When InRhIrTi [I-4m2] (-1% biaxial strain in the (001) plane) is calculated with PET-OMAD-S (machine-learned potential), the mean atomic volume is 15.2 Å^3/atom.
We ran hybrid DFT (HSE06) on Ag2SnSe2Te [Cmc21] and found that its mean atomic volume is 30.0 Å^3/atom.
When IrNaTe2 [P-3m1] is calculated with HISS, the mean atomic volume is 25.0 Å^3/atom.
When GaIn4PAs4 [R3m] (+1.5% biaxial strain in the (0001) plane) is calculated with HISS, the mean atomic volume is 26.8 Å^3/atom.
We ran DFT (PBEsol) on HfAuAg [I4mm] and found that its mean atomic volume is 17.9 Å^3/atom.
When TlHSe [P-1] is calculated with SevenNet-l3i5+D3(BJ) (machine-learned potential), the mean atomic volume is 25.5 Å^3/atom.
We ran GFN1-xTB (tight binding) on Al2GaP2As [I-4m2] and found that its mean atomic volume is 21.8 Å^3/atom.
When Cd5S4Se [Cm] is calculated with SevenNet-0 (machine-learned potential), the mean atomic volume is 26.9 Å^3/atom.